| Crystal | Space group | Case | measured | Functional | Remark | Result |
|---|---|---|---|---|---|---|
| Co5Ni2Al5 | C2 | neutral Co vacancy (V_Co) (next to 2 Al, 8 Co and 2 Ni), vs. pure elements, 36 atoms/cell | - | r2SCAN meta-GGA | doubtful: it includes the strain energy of another functional's geometry | defect formation energy 1.26 eV |
| Ti2NbMo3 | C2 | Hf incorporated on the Mo sublattice (Hf_Mo) (next to 6 Mo, 4 Nb and 4 Ti), 1 out of 12 | - | HSE06 hybrid DFT | - | density of states within about 0.4 eV of the Fermi level 0.745 states/eV per atom |
| Hf2NbAg | P4/mmm | neutral Hf vacancy, 32-atom cell, from the pure elements | - | r²SCAN+D3(BJ)-ATM+SOC | doubtful: it includes the strain energy of another functional's geometry | defect formation energy 2.81 eV |
| InGaN2 | Amm2 | neutral Ga vacancy (V_Ga) (site 2 of 2), vs. pure elements, 32 atoms/cell | - | r²SCAN+rVV10 | - | defect formation energy 7.47 eV |
| CdGeP2 chalcopyrite | - | - | band gap 1.72 eV (chalcopyrite, 298 K, direct) | HSE06 hybrid DFT | - | calculated widest gap near the Fermi level 1.706 eV; calculated gap between filled and empty levels 1.706 eV |
| SrAg4Ge2 | Cmmm | - | - | DFT (PBEsol) | - | calculated band gap 0.00 eV |
| Ga2AlPAs2 | Imm2 | (010) facet, t_film = 4.0 Å | - | DFT (PBEsol) | - | surface energy 0.65 J/m2 |
| BeHg2PbS4 | P-42m | - | - | SCAN | - | energy of formation -0.41 eV/atom |
| Sr4Pt2Au | R-3m | - | - | HSE06 hybrid DFT | - | calculated band gap 0.00 eV |
| Sc4Rh7Ge6 | Im-3m | Hf incorporated on the Sc sublattice (Hf_Sc), 1 out of 8 | - | rev-vdW-DF2 | - | density of states within about 0.4 eV of the Fermi level 0.436 states/eV per atom |
| BaBi2O4 | R-3m | - | - | r²SCAN+D3(BJ) | - | volume 20.3 Å³/atom |
| YScAl2N4 | C2/m | - | - | DSH | - | calculated widest gap near the Fermi level 2.254 eV; calculated gap between filled and empty levels 2.254 eV |
| WMo3Se5Te3 | Pm | neutral W antisite on the Te site (W_Te) (site 3 of 3), 24-atom supercell | - | DFT-LDA | doubtful: the moment doesn't fit the electron count, so bands are partly filled on this k-mesh | net spin moment of the cell 0.692 μB; largest spin moment on one atom 0.259 μB |
| Mn2Cl2BrI | Cm | neutral Br antisite on the I site (Br_I), vs. pure elements, 24 atoms/cell | - | SOGGA | doubtful: it includes the strain energy of another functional's geometry | defect formation energy -0.52 eV |
| Ba4NiO6 | R-3c | - | - | PBEsol+DMFT | - | largest lasting moment of a d shell in the paramagnet 0.028 μB; largest instantaneous moment of a d shell 1.203 μB |
| Be12Mo | I4/mmm | neutral Be vacancy (V_Be) (12-fold site), Mo-rich environment, 52 atoms per supercell | - | HSE06 hybrid DFT | doubtful: it includes the strain energy of another functional's geometry | defect formation energy 1.74 eV |
| Sr5Mg4Zn | P4/mmm | (101) facet, t_film = 11.9 Å | - | BEEF-vdW | doubtful: it includes the strain energy of another functional's geometry | surface energy 0.61 J/m2 |
| SrCu2B2O6 | I4/mcm | neutral O self-interstitial (O_i), 44-atom supercell | - | HISS | not the ground state; doubtful: the moment doesn't fit the electron count, so bands are partly filled on this k-mesh | calculated widest gap near the Fermi level 1.681 eV; calculated gap between filled and empty levels 0.000 eV; net spin moment of the cell 7 μB; largest spin moment on one atom 0.805 μB |
| BaCdCr2O8 | I-4m2 | - | - | PBEsol+U | - | calculated band gap 2.15 eV |
| AgBr3 | R-3m | - | - | r2SCAN meta-GGA | - | energy of formation -0.36 eV/atom |
| Hf5Ga2C3 | C2/m | Si incorporated on the C sublattice (Si_C) (site 2 of 2), 1 out of 9 | - | r2SCAN meta-GGA | - | substitution energy 3.27 eV |
| Cd4SSe3 | C2/m | neutral S vacancy (V_S), vs. pure elements, 32 atoms/cell | - | PET-OMAD-S (machine-learned potential) | - | defect formation energy 1.84 eV |
| Ca3Pd2Ag | P4/mmm | - | - | r2SCAN meta-GGA | - | density of states within about 0.2 eV of the Fermi level 0.351 states/eV per atom |
| Ca3ScCoO6 | R-3c | Ni substituting for Co, 1 in 4 | - | PBE0 | - | calculated widest gap near the Fermi level 3.528 eV; calculated gap between filled and empty levels 0.000 eV; net spin moment of the cell 1 μB; largest spin moment on one atom 1.127 μB |